First-principles data

Compound  Symmetry  Case  Method  Remark  Result
aluminium nitride  -  substitutional B on the N site, charge state +4, B relaxed off-center, resembling an interstitial–vacancy pair  hybrid DFT (HSE06)  -  distance r(B–N) to the 2 nearest N atoms adjacent to B or to its site before relaxation 1.48 Å; k_stretch(B–N) for the 2 nearest N neighbouring B or its starting site 17.0 eV/Å²; distance r(B–Al) to the 2 nearest Al atoms adjacent to B or to its site before relaxation 2.14 Å; k_stretch(B–Al) for the 2 nearest Al neighbouring B or its starting site 7.7 eV/Å²; interatomic distance from B to its 3rd nearest Al among the neighbours of B and of its original site 2.15 Å; longitudinal spring constant between boron and its 3rd nearest aluminum atom among the neighbors of its relaxed and initial positions 8.7 eV/Å²
β-trisilicon tetranitride  No. 176  B interstitial, net charge +1 e  DFT (r2SCAN)  -  B–N distance (4th nearest N atom) 2.44 Å; B–N stretching force constant for the 4th nearest N atom -2.4 eV/Å²; B–N distance (5th nearest N atom) 2.49 Å; B–N stretching force constant for the 5th nearest N atom -2.8 eV/Å²
gallium mononitride  -  B interstitial, net charge +3 e  DFT (PBEsol)  from a small supercell, whose images affect the defect strongly  d_B–N (3 nearest N) 1.51 Å; d_B–Ga (3 nearest Ga) 2.26 Å